Rh3V (No. 194); r2SCAN+SOC; mean density of states in a window of roughly ±0.2 eV centred on EF: 0.590 states/eV per atom
AlCa2Pd3 (No. 166); AM05; mean density of states in a window of roughly ±0.2 eV centred on EF: 0.399 states/eV per atom
Au3InSc4 (No. 166), under 3 GPa; r²SCAN; mean density of states in a window of roughly ±0.2 eV centred on EF: 0.655 states/eV per atom
ordered CuS0.5Te0.5 (No. 115); HSE; mean density of states in a window of roughly ±0.2 eV centred on EF: 0.450 states/eV per atom; Fermi velocity averaged over the Fermi surface: 6.036 10⁵ m/s; VRH shear modulus G: 15.79 GPa; VRH-averaged elastic modulus E: 44.09 GPa; elastic stiffness coefficient c11: 95.96 GPa; elastic stiffness coefficient c12: 48.71 GPa
NiGe (P4/nmm); LAK; mean density of states in a window of roughly ±0.2 eV centred on EF: 0.312 states/eV per atom; Fermi velocity averaged over the Fermi surface: 5.936 10⁵ m/s
Fe2NiW (No. 123); TASK (remark: doubtful); mean density of states in a window of roughly ±0.2 eV centred on EF: 0.711 states/eV per atom; Fermi velocity averaged over the Fermi surface: 3.177 10⁵ m/s; spin polarisation near the Fermi level: 5.06 %; largest on-site spin moment: 2.079 μB
Au3AgZn4 (R-3m); r²SCAN; mean density of states in a window of roughly ±0.2 eV centred on EF: 0.230 states/eV per atom
Ga4Pb (No. 87), using the Al4Pb cell parameters; r²SCAN; mean density of states in a window of roughly ±0.2 eV centred on EF: 0.390 states/eV per atom
RuSrZn (No. 187); mBEEF; mean density of states in a window of roughly ±0.2 eV centred on EF: 0.742 states/eV per atom; Fermi velocity averaged over the Fermi surface: 3.819 10⁵ m/s
ordered Sn1.5Si1.5Pb (No. 156), using the Sn3Ge2Si3 cell parameters; HSE; mean density of states in a window of roughly ±0.2 eV centred on EF: 0.071 states/eV per atom
CaHfPt2Ti (No. 119); rVV10; mean density of states in a window of roughly ±0.2 eV centred on EF: 0.619 states/eV per atom
FeCoB2 (Imm2), on the lattice of FeRuB2; HISS; mean density of states in a window of roughly ±0.2 eV centred on EF: 0.156 states/eV per atom; spin polarisation near the Fermi level: 87.48 %; largest on-site spin moment: 2.230 μB
Zr3BN (R32); MS-B86bl; mean density of states in a window of roughly ±0.2 eV centred on EF: 0.590 states/eV per atom
AlBa2SiZn2 (No. 187); PBEsol+D3; mean density of states in a window of roughly ±0.2 eV centred on EF: 0.599 states/eV per atom
LuZr3 (P4/mmm); AM05; mean density of states in a window of roughly ±0.2 eV centred on EF: 1.554 states/eV per atom; Fermi velocity averaged over the Fermi surface: 2.716 10⁵ m/s
CdHgMgMnO4 (No. 8), using the MgCdHgZnO4 cell parameters; HSE; mean density of states in a window of roughly ±0.2 eV centred on EF: 0.070 states/eV per atom; spin polarisation near the Fermi level: 74.93 %; largest on-site spin moment: 4.105 μB
As2GaIn2Sb (No. 164), +1.12% shear deformation between [0001] and [1-100]; HSE; mean density of states in a window of roughly ±0.2 eV centred on EF: 0.435 states/eV per atom
V3Se (Pm-3n); MS-PBEl; mean density of states in a window of roughly ±0.2 eV centred on EF: 0.596 states/eV per atom
AsAu2 (No. 225); HSE; mean density of states in a window of roughly ±0.2 eV centred on EF: 0.290 states/eV per atom; Fermi velocity averaged over the Fermi surface: 9.676 10⁵ m/s
Heusler HfPd2Sn (Fm-3m), +1.6% biaxial strain in the (001) plane, other dimensions held; r2SCAN+D3(BJ)+SOC; mean density of states in a window of roughly ±0.2 eV centred on EF: 0.382 states/eV per atom; Fermi velocity averaged over the Fermi surface: 5.501 10⁵ m/s; E_strain: 8.910 meV per atom; mean biaxial stress (tension positive): 4.942 GPa
GeInSb (No. 186); DFT-LDA; mean density of states in a window of roughly ±0.2 eV centred on EF: 0.441 states/eV per atom
Ag2RhZr (No. 139); DFT-LDA; mean density of states in a window of roughly ±0.2 eV centred on EF: 0.257 states/eV per atom; Fermi velocity averaged over the Fermi surface: 6.367 10⁵ m/s
ordered TiS0.5Se0.5Te (No. 160), using the Mo2SSeTe2 cell parameters; r2SCAN+rVV10; mean density of states in a window of roughly ±0.2 eV centred on EF: 0.602 states/eV per atom
Mg3La (Fm-3m); HSEsol (remark: doubtful: the k-mesh, or the interpolation on it, may be too coarse); mean density of states in a window of roughly ±0.2 eV centred on EF: 0.380 states/eV per atom; Fermi velocity averaged over the Fermi surface: 7.240 10⁵ m/s